When a neutral Ti vacancy (V_Ti) in Hf₃Ti₃Ge₂Si (P31m) (relative to the pure elements, supercell of 27 atoms) is calculated with r2SCAN+SOC (remark: doubtful: it includes the strain energy of another functional's geometry), the defect formation energy is 3.23 eV.

We ran PET-OMat-S+D3(BJ) (machine-learned potential) on a neutral Y vacancy (V_Y) in YInSe₃ (R3c) (relative to the pure elements, supercell of 30 atoms) and found that its defect formation energy is 6.01 eV.

When a neutral native Sb interstitial (Sbᵢ) in In₅GaAs₂Sb₄ (Pm) (relative to the pure elements, supercell of 24 atoms) is calculated with HSE (remark: doubtful: it includes the strain energy of another functional's geometry), the defect formation energy is 1.27 eV.

When a neutral F vacancy (V_F) in TeP₂O₆F₂ (P3̄) (relative to the pure elements, supercell of 33 atoms) is calculated with HSE06+D3(BJ) (remark: doubtful: it includes the strain energy of another functional's geometry), the defect formation energy is 5.15 eV.

We ran MACE-MPA-0+D3(BJ) (machine-learned potential) on a neutral Se vacancy (V_Se) (site 1 of 3) in Sb₂SSeTe (P1) (relative to the pure elements, supercell of 30 atoms) and found that its defect formation energy is 1.28 eV.

We ran GGA-PBEsol on a neutral Ni vacancy (V_Ni) in LaPd₈Ni₄ (I4/mmm) (relative to the pure elements, supercell of 26 atoms) (remark: doubtful: it relaxed to a cell whose proportions differ from the given one's by over 8%) and found that its defect formation energy is 1.21 eV.

We ran r²SCAN on a neutral Li vacancy (V_Li) in NaLi₂LaBi₂ (C2/m) (relative to the pure elements, supercell of 24 atoms) and found that its defect formation energy is 1.41 eV.

We ran r²SCAN on a neutral Cl vacancy (V_Cl) in Cs₂RuCl₂Br₄ (I4/mmm) (relative to the pure elements, supercell of 36 atoms) and found that its defect formation energy is 1.97 eV.

When a neutral S vacancy (V_S) in Ga₃S₄ (I4₁/amd) (S-rich limit, 28-atom supercell) is calculated with GGA-PBEsol, the defect formation energy is 1.60 eV.

When a neutral Al vacancy (V_Al) (site 1 of 3) in YGaAl₆N₈ (P4̄2m) (relative to the pure elements, supercell of 32 atoms) is calculated with r²SCAN (remark: doubtful: the cell, or its vacuum, may be too small for this result), the defect formation energy is 7.78 eV.

When a neutral native Ge interstitial (Geᵢ) in WGeAs (C2/m) (relative to the pure elements, supercell of 36 atoms) is calculated with BEEF-vdW (remark: doubtful: it includes the strain energy of another functional's geometry), the defect formation energy is 4.55 eV.

When a neutral Si vacancy (V_Si) in Tl₂HgSiSe₄ (I4̄2m) (relative to the pure elements, supercell of 32 atoms) is calculated with SOGGA, the defect formation energy is 3.42 eV.

We ran r2SCAN+rVV10 on neutral antisite Ga on the Fe sublattice (Ga_Fe) in FeInGaO₄ (Imma) (relative to the pure elements, supercell of 28 atoms) and found that its defect formation energy is -0.06 eV.

We ran r2SCAN+SOC on a neutral Pd vacancy (V_Pd) (site 3 of 5) in ScPd₁₄Zn (P4/mmm) (relative to the pure elements, supercell of 32 atoms) (remark: doubtful: it includes the strain energy of another functional's geometry) and found that its defect formation energy is 1.46 eV.

When a neutral Ag vacancy (V_Ag) (site 1 of 2) in Ag₄GeSb₃Te₈ (R3̄m) (relative to the pure elements, supercell of 32 atoms) is calculated with HSE (remark: doubtful: it includes the strain energy of another functional's geometry), the defect formation energy is 0.37 eV.

We ran HSE on neutral antisite Ge on the Ca sublattice (Ge_Ca) in Ca₄GeSe₅ (I4) (relative to the pure elements, supercell of 30 atoms) (remark: doubtful: it includes the strain energy of another functional's geometry) and found that its defect formation energy is 4.30 eV.

We ran HSE on a neutral interstitial H atom (Hᵢ) in ZrAuZn₂ (F4̄3m) (relative to the pure elements, supercell of 32 atoms) (remark: doubtful: it includes the strain energy of another functional's geometry) and found that its defect formation energy is 0.88 eV.

We ran r2SCAN+D3(BJ) on a neutral native Se interstitial (Seᵢ) in Pt₃TeS₂Se₃ (P3m1) (relative to the pure elements, supercell of 36 atoms) and found that its defect formation energy is 1.88 eV.

When a neutral Cd vacancy (V_Cd) (site 2 of 4) in PbCd₇S₈ (Amm2) (relative to the pure elements, supercell of 32 atoms) is calculated with HSE (remark: doubtful: it includes the strain energy of another functional's geometry), the defect formation energy is 3.40 eV.

We ran BEEF-vdW on neutral antisite Mg on the Cu sublattice (Mg_Cu) (next to 4 Cu, 4 Mg and 4 Pd) in Mg₂Pd₃Cu₃ (Pmmm) (relative to the pure elements, supercell of 32 atoms) (remark: doubtful: it includes the strain energy of another functional's geometry) and found that its defect formation energy is 0.06 eV.

We ran r²SCAN on neutral antisite Sn on the Si sublattice (Sn_Si) (site 5 of 7) in SnGe₄Si₇ (P3m1) (relative to the pure elements, supercell of 36 atoms) and found that its defect formation energy is 0.25 eV.

We ran HSE on a neutral Se vacancy (V_Se) (next to 1 Ta and 2 Zr) in a sheet of HfZrTa₂Se₈ (relative to the pure elements, supercell of 36 atoms) (remark: doubtful: it includes the strain energy of another functional's geometry) and found that its defect formation energy is 2.13 eV.

We ran r²SCAN on a neutral Tl vacancy (V_Tl) in K₂TlInO₄ (P2/m) (relative to the pure elements, supercell of 32 atoms) and found that its defect formation energy is 6.58 eV.

We ran GGA-PBEsol on neutral antisite Hf on the Ti sublattice (Hf_Ti) in Hf₂TiC₃ (P3̄m1) (relative to the pure elements, supercell of 48 atoms) and found that its defect formation energy is -0.21 eV.

When a neutral Sn interstitial in Co5Ga3Sn2 (P21/m) (40-atom cell, from the pure elements) is calculated with BEEF-vdW (remark: doubtful: it includes the strain energy of another functional's geometry), the defect formation energy is 2.29 eV.

When a neutral Na vacancy (V_Na) in NaFe₂BiO₆ (R3) (relative to the pure elements, supercell of 40 atoms) is calculated with r²SCAN, the defect formation energy is 4.35 eV.

We ran r²SCAN on neutral antisite Al on the Cu sublattice (Al_Cu) in Ba₂PdCuAl₆ (R3̄m) (relative to the pure elements, supercell of 40 atoms) (remark: doubtful) and found that its defect formation energy is 0.08 eV.

When a neutral Cu interstitial in BaOsBiO6 (P312) (27-atom cell, from the pure elements) is calculated with r²SCAN (remark: doubtful), the defect formation energy is 1.61 eV.

We ran SevenNet-l3i5 (machine-learned potential) on a neutral native Se interstitial (Seᵢ) in ordered ReSe₀.₅Te₁.₅ (P1̄) (relative to the pure elements, supercell of 36 atoms) (remark: doubtful: it includes the strain energy of another functional's geometry) and found that its defect formation energy is 1.42 eV.

We ran HSE on a neutral Nb vacancy (V_Nb) in TaNb₂W₅ (I4/mmm) (relative to the pure elements, supercell of 32 atoms) (remark: doubtful: it includes the strain energy of another functional's geometry) and found that its defect formation energy is 5.74 eV.

When a neutral Se vacancy (V_Se) in As₃Se₂ (R3̄m) (As-rich limit, 35-atom supercell) is calculated with PET-OMat-S (machine-learned potential) (remark: doubtful: it includes the strain energy of another functional's geometry), the defect formation energy is 0.02 eV.

When neutral antisite P on the Al sublattice (P_Al) (site 4 of 5) in InAl₅P₃Sb₃ (P3m1) (relative to the pure elements, supercell of 48 atoms) is calculated with BEEF-vdW (remark: doubtful), the defect formation energy is 1.89 eV.